Calculated properties

PBEsol+DMFT predicts that Y$_2$AlCo$_3$ (space group R$\bar{3}$m) has a largest screened d-shell local moment in the paramagnetic phase of 0.245 Bohr magnetons, a largest instantaneous d-shell moment m$_{inst}$ of 1.443 Bohr magnetons and an effective mass enhancement of 1.448.

PBEsol+DMFT predicts that Ti$_3$RhZn$_2$ (space group P4mm) has a largest screened d-shell local moment in the paramagnetic phase of 0.131 Bohr magnetons, a largest instantaneous d-shell moment m$_{inst}$ of 1.690 Bohr magnetons and an effective mass enhancement of 1.176.

PBEsol+DMFT predicts that a neutral Co vacancy in Cr3Co (space group Pm-3n) (32-atom cell) has a largest screened d-shell local moment in the paramagnetic phase of 0.439 Bohr magnetons and a largest instantaneous d-shell moment m$_{inst}$ of 2.040 Bohr magnetons.

PBEsol+DMFT predicts that Rh$_3$NiGa$_2$(11$\bar{2}$0) surface (space group P$\bar{3}$m1) (4.2 Å film) has a largest screened d-shell local moment in the paramagnetic phase of 0.463 Bohr magnetons, a largest instantaneous d-shell moment m$_{inst}$ of 1.199 Bohr magnetons and an effective mass enhancement of 1.704.

PBEsol+DMFT gives a nickel-for-cobalt substitution ($\mathrm{Ni_{Co}}$) in HoCoIn$_5$ (space group P4/mmm) (1 in 4) a largest screened d-shell local moment in the paramagnetic phase of 0.144 Bohr magnetons and a largest instantaneous d-shell moment m$_{inst}$ of 1.387 Bohr magnetons.

PBEsol+DMFT gives Nb$_4$VN$_5$ (space group P$\bar{6}$m2) a largest screened d-shell local moment in the paramagnetic phase of 0.085 Bohr magnetons and a largest instantaneous d-shell moment m$_{inst}$ of 1.688 Bohr magnetons.

PBEsol+DMFT predicts that ordered MnP$_{0.5}$As$_{0.5}$(100) surface (space group Pmn2$_1$) (9.7 Å film) has a largest screened d-shell local moment in the paramagnetic phase of 2.925 Bohr magnetons and a largest instantaneous d-shell moment m$_{inst}$ of 3.217 Bohr magnetons.

PBEsol+DMFT predicts that TiMn$_2$Ga$_5$(100) surface (space group I4/mmm) (5.7 Å film) has a largest screened d-shell local moment in the paramagnetic phase of 3.164 Bohr magnetons and a largest instantaneous d-shell moment m$_{inst}$ of 3.393 Bohr magnetons.

PBEsol+DMFT gives MnSnF6 (space group P-1) a largest screened d-shell local moment in the paramagnetic phase of 4.917 Bohr magnetons and a largest instantaneous d-shell moment m$_{inst}$ of 4.926 Bohr magnetons.

PBEsol+DMFT predicts that Hf$_3$V (space group Fm$\bar{3}$m) has a largest screened d-shell local moment in the paramagnetic phase of 1.587 Bohr magnetons, a largest instantaneous d-shell moment m$_{inst}$ of 2.410 Bohr magnetons and an effective mass enhancement of 2.034.

PBEsol+DMFT gives VNi$_2$Ga(100) surface (space group I4/mmm) (3.9 Å film) a largest screened d-shell local moment in the paramagnetic phase of 0.723 Bohr magnetons, a largest instantaneous d-shell moment m$_{inst}$ of 2.111 Bohr magnetons and an effective mass enhancement of 1.532.

PBEsol+DMFT predicts that a tungsten-for-chromium substitution ($\mathrm{W_{Cr}}$) in V$_4$CrMn$_3$ (space group P4/mmm) (1 in 4) has a largest screened d-shell local moment in the paramagnetic phase of 0.303 Bohr magnetons and a largest instantaneous d-shell moment m$_{inst}$ of 1.975 Bohr magnetons.

PBEsol+DMFT gives the (100) surface of VBiO3 (space group Pnma) (5.6 Å film) a largest screened d-shell local moment in the paramagnetic phase of 1.849 Bohr magnetons and a largest instantaneous d-shell moment m$_{inst}$ of 2.149 Bohr magnetons.

PBEsol+DMFT gives Ni$_8$P(110) surface (space group I4/mmm) (10.3 Å film) a largest screened d-shell local moment in the paramagnetic phase of 0.342 Bohr magnetons, a largest instantaneous d-shell moment m$_{inst}$ of 1.024 Bohr magnetons and an effective mass enhancement of 2.034.

PBEsol+DMFT predicts that a sodium-for-cadmium substitution ($\mathrm{Na_{Cd}}$) (site 3 of 3) in CuCd$_6$InO$_8$ (space group P$\bar{4}$2m) (1 in 12) has a largest screened d-shell local moment in the paramagnetic phase of 0.952 Bohr magnetons and a largest instantaneous d-shell moment m$_{inst}$ of 0.984 Bohr magnetons.

PBEsol+DMFT predicts that a boron-for-carbon substitution ($\mathrm{B_{C}}$) (site 3 of 5) in HfZr$_3$MoC$_5$ (space group R3m) (1 in 15) has a largest screened d-shell local moment in the paramagnetic phase of 0.126 Bohr magnetons and a largest instantaneous d-shell moment m$_{inst}$ of 1.751 Bohr magnetons.